rock-salt AlN co-doped with 12.5 at.% Be and 12.5 at.% Ti (cation basis), stress-free, Al₃₆Be₆Ti₆N₄₈ SQS supercell, one configuration | HSE06 on r2SCAN+rVV10 geometries (remark: not checked against measurements) | valence-band maximum relative to that of the wurtzite phase, aligned at the anions 0.36 eV | conduction-band offset relative to the wurtzite phase, aligned at the anions -0.09 eV
rock-salt GaN co-doped with 25 at.% Zn and 25 at.% Sn (cation basis), stress-free, Ga₂₄Zn₁₂Sn₁₂N₄₈ SQS supercell, one configuration | HSE06 on r2SCAN+rVV10 geometries (remark: not checked against measurements) | valence-band maximum relative to that of the wurtzite phase, aligned at the anions -0.49 eV | conduction-band offset relative to the wurtzite phase, aligned at the anions 0.30 eV
zb-AlN:B,Gd with B on 8.33% and Gd on 8.33% of cation sites, stress-free, Al₄₀B₄Gd₄N₄₈ SQS supercell, one configuration | HSE06 on r2SCAN+rVV10 geometries (remark: not checked against measurements; 4f levels left out) | valence-band maximum relative to that of the wurtzite phase, aligned at the anions -0.17 eV | conduction-band offset relative to the wurtzite phase, aligned at the anions -0.82 eV
rock-salt AlN doped with 16.7 at.% Y (cation basis), stress-free, Al₄₀Y₈N₄₈ SQS supercell, one configuration | HSE06 on r2SCAN+rVV10 geometries (remark: not checked against measurements) | valence-band maximum relative to that of the wurtzite phase, aligned at the anions 0.78 eV | conduction-band offset relative to the wurtzite phase, aligned at the anions -0.20 eV
rock salt Al0.75Sc0.25N with C on 2.08% of the anion sites and O on 2.08% of the anion sites, stress-free, Al₃₆Sc₁₂CN₄₆O SQS supercell, one configuration | HSE06 on r2SCAN+rVV10 geometries (remark: not checked against measurements) | valence-band maximum relative to that of the wurtzite phase, aligned at the anions 0.43 eV | conduction-band offset relative to the wurtzite phase, aligned at the anions -0.59 eV
Ce-substituted Zn₀.₆₇Mg₀.₃₃O in the zinc blende structure, 2.08% of cation sites, charge-balanced by empty cation sites (2.08% of cation sites), stress-free, Zn₃₀Mg₁₆CeO₄₈ SQS supercell, one configuration | HSE06 on r2SCAN+rVV10 geometries (remark: not checked against measurements) | valence-band maximum relative to that of the wurtzite phase, aligned at the anions -0.05 eV | conduction-band offset relative to the wurtzite phase, aligned at the anions -0.08 eV
vacancy-compensated La-doped ZnO in the layered hexagonal phase, kept flat, with 4.17% La and 2.08% vacancies per cation site, stress-free, Zn₄₅La₂O₄₈ SQS supercell, one configuration | HSE06 on r2SCAN+rVV10 geometries (remark: not checked against measurements) | valence-band maximum relative to that of the wurtzite phase, aligned at the anions 0.03 eV | conduction-band offset relative to the wurtzite phase, aligned at the anions 0.03 eV
lanthanum-doped rocksalt Zn₀.₆₇Mg₀.₃₃O, dopant site fraction 8.33%, compensating cation-vacancy site fraction 4.17%, stress-free, Zn₂₆Mg₁₆La₄O₄₈ SQS supercell, one configuration | HSE06 on r2SCAN+rVV10 geometries (remark: not checked against measurements) | valence-band maximum relative to that of the wurtzite phase, aligned at the anions 0.15 eV | conduction-band offset relative to the wurtzite phase, aligned at the anions 0.46 eV
Cr-doped zinc-blende GaN (16.7% of cations replaced), stress-free, Ga₄₀Cr₈N₄₈ SQS supercell, one configuration | HSE06 on r2SCAN+rVV10 geometries (remark: not checked against measurements) | valence-band maximum relative to that of the wurtzite phase, aligned at the anions 0.13 eV | conduction-band offset relative to the wurtzite phase, aligned at the anions 0.06 eV